Computed values

compound  symmetry  case  theory  remark  calculated band gap [eV]  experimental value
trigonal Mg₃CdZn₄S₈  #156  -  HSE06  -  2.91  -
orthorhombic CoPt₃O₆  #65  -  HSE06  not the ground state  1.28  -
rhombohedral CuNO₃  #167  -  DD-RSH-CAM  -  3.56  -
Sc3GaAlN5  I4mm  -  HSE06  -  1.41  -
rhombohedral CdSiN₂  #166  fixed CdCN₂ cell  HSE03  -  0.00  -
zinc-blende BeS  F-43m  -  r2SCAN0  -  5.03  band gap = 5.5 eV
tetragonal La₃Sn  #139  -  HSE06  -  0.00  -
orthorhombic AlB₂N₃  #36  -  TASK  -  5.76  -
BaTiN2  I-42d  -  optB88-vdW  -  1.85  -
orthorhombic MgCd₃O₄  #47  -  HSE06  -  1.29  -
monoclinic LiHg₂TlSe₂S₂  #5  -  HISS  -  1.43  -
La2NiAs2  I4/mmm  -  HSE12  -  0.00  -
cubic Ca₂RuH₆  #225  fixed Sr₂RuH₆ cell  HSE06  -  3.61  -
tetragonal In₄P₃Sb  #121  -  HSE06  -  0.90  -
orthorhombic FeRu₃Ga₁₂  #38  -  HISS  -  0.91  -
stannite Cu2ZnSiS4  I-42m  -  HISS  -  3.12  Cu2ZnSiS4 (orthorhombic, wurtzite-derived, Pmn21): band gap = 3.04 eV